Simulation summary

| Crystal | Symmetry | Method | Result | experiment |
|---|---|---|---|---|
| monoclinic K3TlY2O6 | C2/m, no. 12 | HSE06 | calculated E_g^dir 3.50 eV; calculated band gap with SOC 3.43 eV; calculated lowest direct bandgap including spin-orbit interaction 3.49 eV | - |
| ThNi5 | P6/mmm | r²SCAN | R at λ = 450 nm 57 %; R at λ = 550 nm 64 %; R at λ = 633 nm 65 %; R at λ = 650 nm 66 % | - |
| monoclinic C20H14BN | P21, no. 4 | r2SCAN+rVV10 | magnitude of C_Q(N) 2.16 MHz; highest ν_NQR(N) 1.80 MHz | - |
| rhombohedral Y8Sb3AsTe4 | R-3m, no. 166 | r2SCAN+rVV10 | Re(ε) at 633 nm 6.3; Im(ε) at 633 nm 4.1 | - |
| tetragonal LiGdCr2O8 | I-4m2, no. 119 | r²SCAN | μ_Gd 6.87 Bohr magnetons | - |
| trigonal Gd2NBr2 | P-3m1, no. 164 | r2SCAN+rVV10 | heat of formation -1.94 eV per atom | - |
| Ca2Ni3Zn2 | C2/m | r²SCAN | mean atomic volume 16.8 A^3/atom | - |
| Au7Al | Fm-3m | r²SCAN | d_NN(Au–Al) 2.90 Å; shortest Au–Au distance 2.90 Å | - |
| triclinic C24H32N4O6 | P-1, no. 2 | r2SCAN+rVV10 shifted to the HSE06 gap | zero-frequency electronic refractive index 1.69; high-frequency relative permittivity 2.84; refractive index n (λ = 589 nm) 1.71; long-wavelength birefringence 0.248; birefringence at 589 nm 0.270; Abbe number V_d 36 | - |
| tetragonal Rb2NaEuF6 | I4/m, no. 87 | r2SCAN shifted to the HSE06 gap | index of refraction at 589 nm for light polarized perpendicular to the c-axis 1.41; c-axis refractive index at 589 nm 1.40 | - |
| orthorhombic Zn2SiO4 | Pnma, no. 62 | r²SCAN | calculated E_g^dir 3.45 eV | Zn2SiO4 (willemite, R-3): band gap 5.4 eV |
| rhombohedral Hg2TeS | R3m, no. 160 | HSE06 | calculated band gap with SOC 0.00 eV | - |